DFT results

Formula  Symmetry  Functional  Remark  Relative energy vs. I4/mmm ordering [meV per atom]
ordered Sc₀.₇₅Al₀.₂₅N  P2/c  PBE  doubtful: it includes the strain energy of another functional's geometry  -21.14